Task: estimate the HSE06 on r2SCAN geometries result for an O atom (bonded to 1 Ga and 2 Zn; to 2 Ga and 2 Zn without the defect; 1.71 Å from the defect) at an O vacancy (charge 0; the missing O was bonded to 1 Ga and 2 Zn; nearest metals Ga at 1.6 Å, Zn at 1.7 Å, Zn at 2.1 Å, Zn at 2.9 Å and Ga at 3.0 Å) in low-density amorphous InGaZnO$_4$ (5.24 g/cm³) (remark: such values missed their lab check; a learned potential made the glass; includes a lasting rearrangement of the glass; the sign means little, as η is near 1).
Answer: quadrupole coupling C_Q of ¹⁷O -4.39 MHz

Q: What does LAK on r2SCAN geometries give for an O atom (neighbours Ga at 1.79 Å (which has 4 O), Zn at 2.03 Å (4 O), In at 2.06 Å (5 O); 2.32 Å from the defect) at an O vacancy (charge +2; the missing O was bonded to 2 In, 1 Ga and 1 Zn; nearest metals Ga at 2.1 Å, In at 2.4 Å, In at 2.5 Å, Zn at 2.7 Å and In at 3.0 Å) in a-InGaZnO (In:Ga:Zn = 4:2:3) (remark: such values missed their lab check; a learned potential made the glass)?
A: The quadrupole coupling C_Q of ¹⁷O is 5.49 MHz and the field-gradient asymmetry η is 0.68.

Task: estimate the LAK on r2SCAN geometries result for an O atom (bonded to 1 Ga and 3 Zn; 3.86 Å from the defect) at interstitial H (charge -1; as H on metal; nearest metals Ga at 1.6 Å, Zn at 2.6 Å, Zn at 2.9 Å, Zn at 3.0 Å and Zn at 3.0 Å) in a-InGaZnO (In:Ga:Zn = 1:1:4) (remark: such values missed their lab check; a learned potential made the glass; usually not the lowest form at this charge; the sign means little, as η is near 1).
Answer: quadrupole coupling C_Q of ¹⁷O -2.46 MHz

Q: What does HSE06 on r2SCAN geometries give for an O atom (bonded to 1 In and 3 Zn; 3.58 Å from the defect) at interstitial H (charge -1; as a hydroxyl; nearest metals Ga at 2.4 Å, Zn at 2.5 Å, Zn at 2.5 Å, In at 2.5 Å and Zn at 2.6 Å) in amorphous In-Ga-Zn oxide (In:Ga:Zn = 2:1:3) (remark: such values missed their lab check; a learned potential made the glass; it may ionize in a larger cell; metals trap two of the electrons, and in HSE06 such forms are almost never as stable as charge +1; includes a lasting rearrangement of the glass)?
A: The quadrupole coupling C_Q of ¹⁷O is -2.53 MHz.